DFT results

When trigonal ZrSi3C4 (P3m1) is calculated with LDA, the hole effective mass (harmonic mean over directions) is 0.198 m_0.

We ran r2SCAN on monoclinic HfTi2SiO8 (Pm) (uniaxially strained by +3% along [010]) and found that its hole effective mass (harmonic mean over directions) is 1.740 m_0, its total energy per atom referenced to zero strain is 10.27 meV/atom and its σ_uniaxial (tensile > 0) is 10.69 GPa.

When orthorhombic Al3As2Sb (C222) is calculated with r2SCAN, the hole effective mass (harmonic mean over directions) is 0.261 m_0 and the energy relative to the ordered I-4m2 structure is -0.354 meV/atom.

We ran r2SCAN+rVV10 on monoclinic HfPdS4 (P2/m) and found that its hole effective mass (harmonic mean over directions) is 0.584 m_0.

When ZnAl2P2I2 (C2) (+2% biaxial strain in the (001) plane, other dimensions held) is calculated with PBE, the hole effective mass (harmonic mean over directions) is 0.829 m_0, the total energy per atom referenced to zero strain is 5.577 meV/atom and the ⟨σ∥⟩ (tension positive) is 1.556 GPa.

We ran PBE on monoclinic ScAlSi2O7 (C2) (remark: doubtful) and found that its hole effective mass (harmonic mean over directions) is 2.760 m_0.

When triclinic Mg4Se3S5 (P1) is calculated with LDA, the hole effective mass (harmonic mean over directions) is 0.580 m_0.

We ran optB86b-vdW on tetragonal HgZnSiSe2S2 (P-4) ((110) biaxial strain, ε = -3%) and found that its hole effective mass (harmonic mean over directions) is 0.557 m_0.

We ran LDA on defect chalcopyrite zinc aluminum selenide (uniaxially strained by -1% along [001]) (remark: doubtful) and found that its hole effective mass (harmonic mean over directions) is 0.398 m_0.

When β-silicon tetrabromide ((100) biaxial strain, ε = +0.5%) is calculated with rev-vdW-DF2, the hole effective mass (harmonic mean over directions) is 2.463 m_0, the total energy per atom referenced to zero strain is -0.084 meV/atom and the ⟨σ∥⟩ (tension positive) is 0.083 GPa.

We ran r2SCAN+rVV10 on trigonal GeBiSb3Te7 (P3m1) and found that its hole effective mass (harmonic mean over directions) is 0.058 m_0.

We ran PBE on K2Se3 (Cmc21) (-1% biaxial strain in the (010) plane) and found that its hole effective mass (harmonic mean over directions) is 1.362 m_0, its total energy per atom referenced to zero strain is 0.844 meV/atom and its ⟨σ∥⟩ (tension positive) is -0.306 GPa.

We ran r2SCAN on monoclinic ScCu2InO4 (C2/m) ((010) biaxial strain, ε = +3%) (remark: doubtful) and found that its hole effective mass (harmonic mean over directions) is 3.866 m_0.

When Mg3Zn3S4Se2 (Cm) is calculated with PBEsol, the hole effective mass (harmonic mean over directions) is 0.590 m_0.

When monoclinic RbSO2F (rubidium fluorosulfite) (P21/m) ((001) biaxial strain, ε = -1%) is calculated with PBEsol+D3, the hole effective mass (harmonic mean over directions) is 3.550 m_0, the total energy per atom referenced to zero strain is 0.840 meV/atom and the ⟨σ∥⟩ (tension positive) is -0.778 GPa.

When tetragonal Li2AlInTe4 (I-4) is calculated with PBEsol+D3(BJ), the hole effective mass (harmonic mean over directions) is 0.434 m_0.

When tetragonal SnSiO4 (I41md) is calculated with vdW-DF2, the hole effective mass (harmonic mean over directions) is 1.467 m_0.

We ran PBEsol on Mg2SnSiO6 (R3) (remark: doubtful) and found that its hole effective mass (harmonic mean over directions) is 2.082 m_0.

When MgZn4S5 (R3m) (+3% biaxial strain in the (0001) plane) is calculated with PBEsol, the hole effective mass (harmonic mean over directions) is 0.463 m_0, the total energy per atom referenced to zero strain is 14.62 meV/atom and the ⟨σ∥⟩ (tension positive) is 3.930 GPa.

We ran PBEsol on Mg3ZnSi2O8 (R-3m) (+2.4% biaxial strain in the (0001) plane, other dimensions held) and found that its hole effective mass (harmonic mean over directions) is 1.438 m_0.

When tetragonal Tl2LiBiCl6 (P4/mmm) is calculated with PBEsol, the hole effective mass (harmonic mean over directions) is 0.182 m_0.

We ran RPBE on Li2TaNbO6 (R3) and found that its hole effective mass (harmonic mean over directions) is 2.012 m_0.

When orthorhombic KYSn2O6 (Amm2) (under 2.5 GPa pressure) is calculated with GLLB-SC, the hole effective mass (harmonic mean over directions) is 1.997 m_0.

We ran PBEsol on hexagonal GeHfO4 (P-6m2) (remark: doubtful) and found that its hole effective mass (harmonic mean over directions) is 2.849 m_0.